Simulation summary

Calculations on PtNi2In4 [R-3m] (+1.5% uniaxial strain along [0001]) with MACE-MPA-0 (machine-learned potential) yield an E_strained − E_unstrained of 0.695 meV per atom and a uniaxial stress (tension positive) of 0.746 GPa. With MACE-MPA-0 (machine-learned potential), we obtain for rutile ruthenium(IV) oxide (-3% equibiaxial strain in (001)) an E_strained − E_unstrained of 15.85 meV per atom and a ⟨σ_∥⟩ (tension positive) of -8.471 GPa. With EAM (force field), we obtain for W2Ta3Ni [P4/mmm] (under +6.75% shear between [001] and [100]) an E_strained − E_unstrained of 24.34 meV per atom and a shearing stress of 7.121 GPa. Calculations on InGa2 [I4/mmm] (+1% equibiaxial strain in (001)) with r2SCAN+SOC (remark: doubtful: the k-mesh, or the interpolation on it, may be too coarse) yield an E_strained − E_unstrained of 1.789 meV per atom and a ⟨σ_∥⟩ (tension positive) of 0.918 GPa. With DFT (PBEsol), we obtain for HgZnSSe [R3m] (+3% equibiaxial strain in (0001)) an E_strained − E_unstrained of 11.54 meV per atom and a ⟨σ_∥⟩ (tension positive) of 2.606 GPa. Calculations on InGa3PSb3 [Amm2] (+3% equibiaxial strain in (100)) with PET-MAD-S 1.6 (machine-learned potential) yield an E_strained − E_unstrained of 16.32 meV per atom and a ⟨σ_∥⟩ (tension positive) of 2.988 GPa. Calculations on AgZnIn2 [R-3m] (+1.2% equibiaxial strain in (0001)) with HSE06 hybrid DFT yield an E_strained − E_unstrained of 2.195 meV per atom and a ⟨σ_∥⟩ (tension positive) of 1.213 GPa. With DFT (PBEsol), we obtain for Zn7S5SeTe [R3m] (+1.5% uniaxial strain along [0001], other dimensions held) an E_strained − E_unstrained of 1.723 meV per atom and a uniaxial stress (tension positive) of 1.970 GPa. With PET-OMat-S (machine-learned potential), we obtain for CrRh5 [P4/mmm] (+2.4% strain applied along the [100] axis) an E_strained − E_unstrained of 8.655 meV per atom and a uniaxial stress (tension positive) of 8.176 GPa. Calculations on SrMgSn2Se4 [Cmmm] (-1.5% equibiaxial strain in (100)) with r2SCAN meta-GGA yield an E_strained − E_unstrained of 4.220 meV per atom and a ⟨σ_∥⟩ (tension positive) of -1.683 GPa. With PET-OMat-S (machine-learned potential), we obtain for Zr2W3TiC6 [P4mm] (-1% equibiaxial strain in (100)) an E_strained − E_unstrained of 3.920 meV per atom and a ⟨σ_∥⟩ (tension positive) of -5.604 GPa. With rVV10, we obtain for C18H4Cl4As4S4 [P-1] (+1.5% strain applied along the [001] axis) an E_strained − E_unstrained of 0.315 meV per atom and a uniaxial stress (tension positive) of 0.427 GPa. Calculations on LuCo3CuC [P6/mmm] (-0.8% strain applied along the [0001] axis) with PET-OMat-S (machine-learned potential) yield an E_strained − E_unstrained of 0.610 meV per atom and a uniaxial stress (tension positive) of -2.086 GPa. Calculations on Nb3TaVN5 [Cm] (+2% equibiaxial strain in (001)) with PET-OMAD-S (machine-learned potential) yield an E_strained − E_unstrained of 14.72 meV per atom and a ⟨σ_∥⟩ (tension positive) of 11.21 GPa. With r2SCAN meta-GGA, we obtain for L10 NbIr (-2.4% equibiaxial strain in (100)) (remark: doubtful) an E_strained − E_unstrained of 31.83 meV per atom. With DFT-LDA, we obtain for K2SI3Br3 [Fmm2] (+1.6% biaxial strain in the (001) plane) an E_strained − E_unstrained of 1.382 meV per atom and a ⟨σ_∥⟩ (tension positive) of 0.416 GPa. With PET-OMat-S (machine-learned potential), we obtain for KIn2TiCl6 [R3] (-1% uniaxial strain along [1-100]) an E_strained − E_unstrained of 0.030 meV per atom and a uniaxial stress (tension positive) of -0.056 GPa. With OFR2, we obtain for Ag2HgSnSTe3 [Cm] (+1.6% biaxial strain in (010), no Poisson relaxation) an E_strained − E_unstrained of 3.972 meV per atom and a ⟨σ_∥⟩ (tension positive) of 1.396 GPa. Calculations on Mg6Zn3HgS2Te8 [Cm] (+1% biaxial strain in the (100) plane) with DFT (PBEsol) yield an E_strained − E_unstrained of 1.320 meV per atom and a ⟨σ_∥⟩ (tension positive) of 0.705 GPa. Calculations on Au8In2SnPbSb4 [Cmmm] (under +4.5% shear between [100] and [010]) with MACE-MPA-0 (machine-learned potential) yield an E_strained − E_unstrained of 0.312 meV per atom and a shearing stress of 0.093 GPa. Calculations on Ti2Fe2Rh2GaAl [P-4m2] (+2.25% shear strain between [100] and [001]) with r2SCAN+rVV10 yield an E_strained − E_unstrained of 2.770 meV per atom and a shearing stress of 3.056 GPa. Calculations on Pb6STe5 [C2/m] (+1% equibiaxial strain in (010)) with r2SCAN meta-GGA yield an E_strained − E_unstrained of 1.680 meV per atom and a ⟨σ_∥⟩ (tension positive) of 0.810 GPa. Calculations on X2-Y2SiO5 [C2/c] (+2% biaxial strain in the (001) plane) with DFT (PBEsol) yield an E_strained − E_unstrained of 6.694 meV per atom and a ⟨σ_∥⟩ (tension positive) of 4.255 GPa. With HISS, we obtain for PtMn [P4/mmm] (+2.25% [100] uniaxial strain, lateral dimensions fixed) an E_strained − E_unstrained of 6.220 meV per atom and a uniaxial stress (tension positive) of 5.450 GPa.